tetragonal MoNi3Zn2 (space group P4/mmm) by HSE06 (remark: without LO-TO splitting) -> highest zone-center phonon 256 cm-1